Calculated properties

r2SCAN+U run on Ba2SnVO6 (barium tin vanadium oxide) (space group #139) finished: avg. Bader charge (Ba) = 1.58 e, avg. Bader charge (Sn) = 2.55 e, avg. Bader charge (V) = 2.22 e, avg. Bader charge (O) = -1.32 e
r2SCAN meta-GGA run on ZnIn3Ga3Ge2 (space group P-62m) finished: electric field gradient V_zz at Ge = 0.99 ×10²¹ V/m², η_Q(Ge) = 0.00, magnitude of C_Q(Ge) = 4.67 MHz, Ge NQR frequency ν_NQR (highest line) = 0.779 MHz
r2SCAN shifted to the HSE06 gap run on Ba2CaV2O8 (space group R-3m) finished: direct absorption onset at α = 1 μm⁻¹ = 5.55 eV, calculated offset of the absorption onset above the band gap = 0.15 eV, direct absorption onset at α = 10 μm⁻¹ = 5.70 eV, direct absorption coefficient at 589 nm = 0.00 per μm, ideal solar cell efficiency for a 0.5 μm thick absorber with direct absorption only = 0.0 %
r2SCAN+rVV10 run on Cs4P2Se9 (space group C2/c) finished: occupation n_5p per Cs atom = 6.0, barycentre of the filled part of the Cs 5p band referenced to the valence band edge E_v = -7.75 eV, occupation n_3p per P atom = 3.0, occupation n_4p per Se atom = 4.5, barycentre of the filled part of the Se 4p band referenced to the valence band edge E_v = -1.89 eV
r2SCAN+rVV10 run on La6AlTe5 (space group C2/m) finished: avg. Bader charge (La) = 1.47 e, avg. Bader charge (Al) = -1.75 e, avg. Bader charge (Te) = -1.41 e
r2SCAN meta-GGA run on YPd4Si2 (yttrium palladium silicide) (space group #136) finished: E_form = -0.86 eV/atom
r2SCAN meta-GGA run on Ca5CdO6 (calcium cadmium oxide) (space group #12) finished: electron effective mass m* = 0.44 m0
HSE06 hybrid DFT run on KAcZnS3 (potassium actinium zinc sulfide) (space group #11) finished: calculated minimum direct band gap = 3.62 eV, calculated E_g^SOC = 3.58 eV, calculated min. direct gap (incl. SOC) = 3.58 eV
r2SCAN+rVV10 run on La2NiAs (lanthanum nickel arsenide) (space group #63) finished: average atomic basin volume of lanthanum from Bader analysis = 25.1 Å³, average atomic basin volume of nickel from Bader analysis = 24.4 Å³, average atomic basin volume of arsenic from Bader analysis = 34.4 Å³
r2SCAN+rVV10 run on C10H8ClN3O2Zn (space group #2) finished: hole effective mass at 5° from the b axis = 9.5 m0, m_h at 16° to [001] = 19 m0, effective mass of holes at 17° to the bc-plane normal = 42 m0
r2SCAN meta-GGA run on PrPt3B (praseodymium platinum boride) (space group #99) finished: average atomic basin volume of praseodymium from Bader analysis = 17.2 Å³, average atomic basin volume of platinum from Bader analysis = 19.6 Å³, average atomic basin volume of boron from Bader analysis = 7.0 Å³
HSE06 hybrid DFT run on CsIn3Cl8 (space group P-3m1) finished: calculated energy gap = 3.45 eV